Computed values

a-InGaO (In:Ga = 1:2), O atom (bonded to 2 In and 1 Ga; 2.18 Å from the defect) at an O vacancy with two H 3.5 and 4.1 Å away (charge 0; as two H on metals; the missing O was bonded to 1 In and 2 Ga; the metals nearest to the vacant site are Ga at 2.0 Å, In at 2.0 Å, Ga at 2.3 Å, In at 3.0 Å and In at 3.5 Å)
functional: LAK on r²SCAN geometries
remark: such values missed their lab check; a learned potential made the glass
oxygen-17 quadrupolar coupling C_Q: 5.32 MHz

Ti3SiC2 in P63/mmc, Bi on Si's site
functional: DFT (r2SCAN)
Bader charge on Bi: -0.78 e
Bi site moment, m(Bi): 0 Bohr magnetons
relaxation volume: 10.2 Å³
shortest bismuth-titanium distance: 2.77 Å
shortest bismuth-silicon distance: 3.20 Å

h-BN in P63/mmc, Si on B's site next to interstitial H, at the measured lattice, charge +1, spin 1/2, about Cs symmetry, nucleus: Si with 3 N at 1.69 to 1.80 Å, part of the defect and with the most spin
functional: hybrid DFT (HSE06)
remark: this charge is never the stable one
integrated spin magnetization in the atom's Voronoi volume: 0.578 electrons
s contribution to the site's PAW-sphere spin magnetisation: 0.109 electrons
net p-electron spin within the atom's projector augmented-wave sphere: 0.183 electrons
d contribution to the site's PAW-sphere spin magnetisation: 0.008 electrons

otherwise H-saturated Si(110) surface, band of the bend of GeH bonded to Ge and two Si (mixed with the wag of AsH2 bonded to Ge; 2 modes per cell) at the reacting site after the step AsH3(g) → AsH2* + H* (at two bonded surface atoms (bare Ge and bare Ge)), 1.3 nm² surface cell
functional: r²SCAN+rVV10
remark: not checked against measurements; the product may have lower forms
absolute IR intensity A per cell (E-field perpendicular to the surface): 4.8 km/mol

TS of the oxidative addition Mo(CH2CHCHCH2)2(g) + SiH2Cl2(g) → Mo(CH2CHCHCH2)2(SiH2Cl)Cl(g), singlet channel, step 2 out of 2
functional: ωB97X-D3(BJ)
imaginary frequency magnitude: 126 cm⁻¹
r_Mo–Cl (extra reactant–reactant bond): 3.12 Å
MBO of the extra Mo–Cl bond between the two reactants: 0.26
net Hirshfeld charge on the first reactant moiety: 0.35 e

Ge(100)-p(2×2) with tilted dimers and no adsorbates, reaction BCl3 → BCl2* + Cl* (dissociative adsorption), 1.28 nm² supercell
functional: RPBE//r²SCAN+rVV10
remark: not checked against measurements
ΔE_ads before reaction (negative if bound): -0.03 eV
reaction energy relative to the separated reactants: -0.45 eV
energy of reaction from isolated reactants to product, at the best site identified: -0.60 eV

a-GaZnO (Ga:Zn = 2:1), O atom (bonded to 3 Ga; 2.62 Å from the defect) at an O vacancy (charge +2; the missing O was bonded to 3 Ga; nearest metals Ga at 2.3 Å, Ga at 2.4 Å, Ga at 2.7 Å, Zn at 2.9 Å and Ga at 3.1 Å)
functional: LAK on r²SCAN geometries
remark: such values missed their lab check; a learned potential made the glass; includes a lasting rearrangement of the glass
oxygen-17 quadrupolar coupling C_Q: 6.06 MHz

4H-SiC in P63mc, #186, Si-on-C antisite paired with interstitial F, lowest-energy configuration for each charge state
functional: DFT (r2SCAN)
remark: not checked against measurements
V_rel (q = +3, EF = VBM): 17.9 Å³
relaxation volume at charge +3, Fermi level at the bottom of the conduction band: 19.0 Å³
change in formation energy per unit tensile biaxial strain in the (001) plane for charge state +3 with the Fermi level at the valence band maximum: -752 meV/%
dE_f/dε for uniaxial stress ∥ [100] (ε > 0 in tension, q = +3, EF = E_VBM, min. over orientations): -318 meV/%
formation energy change per unit tensile strain under [100] uniaxial stress, highest value over orientations, q = +3, EF at the valence band maximum: -266 meV/%